- a-InGaZnO4 at a low density of 4.75 g/cm³, Zn atom (with a share of the trapped electrons; neighbours O at 1.93, 2.00 and 2.00 Å; nearest metal In at 2.49 Å; 2.43 Å from the defect) at interstitial H (charge -1; as a hydroxyl; nearest metals Zn at 2.4 Å, In at 2.7 Å, In at 2.8 Å, Zn at 2.9 Å and In at 2.9 Å): r2SCAN meta-GGA (remark: not checked against measurements; a learned potential made the glass; metals trap two of the electrons, and in HSE06 such forms are almost never as stable as charge +1; includes a lasting rearrangement of the glass; without the cell's charged background, about 0.2 eV higher per unit of positive charge; with the core hole its sign may differ) Zn 1s binding energy shift in the initial-state approximation, relative to the Zn mean in the pristine film 0.17 eV, initial-state ΔBE(Zn 1s) vs. the same atom without the defect -0.02 eV